Computed values

crystal; space group; theory; remark; net magnetic moment [μB per atom]
KZrBi; I4/mmm; r2SCAN+rVV10; -; 0.00
Be4CdTe5; I-4; r²SCAN; -; 0.00
cesium ditungstate; P21212; r2SCAN+U+rVV10; -; 0.00
Al7Cu16In8S32Tc; P-4; r2SCANh; -; 0.00
MgN2Zr; R3m; r²SCAN; -; 0.00
Hf15IrNbO48Ti7; Cmm2; r2SCANh; -; 0.00
CsCa3O; P4mm; r²SCAN; -; 0.00
Ca2PdSn(SO4)6; R3; r2SCANh; -; 0.00
Br3GaIn; Pc; r2SCANh; -; 0.00
S6Ti3Tl; C2/m; r²SCAN; the magnetic order is undecided; 0.08
AlCo2Ga; Fm-3m; r2SCAN+rVV10; -; 0.00
BeSe8Zn7; F-43m; r2SCAN+rVV10; -; 0.00